Calculated properties

DFT (PBEsol) gives YCu4AlGa [I-4m2, tetragonal] a R at 589 nm of 55.33 %, a 193 nm refractive index of 1.142 and an extinction coefficient κ (λ = 193 nm) of 1.906.

DFT (r2SCAN) predicts that Ag4TeS5 [I4/m, tetragonal] has a R at 589 nm of 31.85 %, a 589 nm refractive index of 2.669, an extinction coefficient κ (λ = 589 nm) of 1.485, a 193 nm refractive index of 1.460 and an extinction coefficient κ (λ = 193 nm) of 1.698.

DFT (PBEsol) gives Ba3SrSnS5 [Cm] (remark: doubtful) a R at 589 nm of 18.75 %, a 589 nm refractive index of 2.527 and an extinction coefficient κ (λ = 589 nm) of 0.021.

DFT (PBEsol) gives Be4Si4SbNAs6 [P1, triclinic] a R at 589 nm of 37.08 %, a 589 nm refractive index of 4.081, an extinction coefficient κ (λ = 589 nm) of 0.358, a 193 nm refractive index of 1.441 and an extinction coefficient κ (λ = 193 nm) of 2.732.

TM gives neutral C in an interstitial position in Pt9CuIn2 [P4/mmm, tetragonal] (supercell size: 24 atoms) a R at 589 nm of 66.03 %, a 589 nm refractive index of 2.773, an extinction coefficient κ (λ = 589 nm) of 4.291, a 193 nm refractive index of 1.831 and an extinction coefficient κ (λ = 193 nm) of 1.643.

DFT (r2SCAN) predicts that Mg4Hf3ZrRh4Ga4 [P-43m, cubic] (remark: doubtful: the k-mesh, or the interpolation on it, may be too coarse) has a R at 589 nm of 40.48 %, a 589 nm refractive index of 2.833 and an extinction coefficient κ (λ = 589 nm) of 2.085.

DFT (PBEsol) gives substitutional Be on the Si site (site 1 of 5) in SiC [P3m1, trigonal] (5% Be-doped) a R at 589 nm of 15.91 %, a 589 nm refractive index of 2.322, an extinction coefficient κ (λ = 589 nm) of 0.101, a 193 nm refractive index of 3.881 and an extinction coefficient κ (λ = 193 nm) of 1.993.